Calculated properties

When Ge<sub>3</sub>W<sub>4</sub>S<sub>11</sub> (space group P-3, #147) is calculated with r²SCAN+rVV10, the m*<sub>e</sub> along the lightest axis is 0.33 m0, the electron effective mass in the heaviest direction is 26.99 m0, the CB to CB+1 separation ΔE at the CBM k-point is 0.70 eV, the minimum energy separation to the next conduction band for states near the CBM is 0.10 eV, the splitting between the spin-up and spin-down conduction band minima is 0.00 eV and the lowest hole effective mass in any crystal direction is 0.49 m0.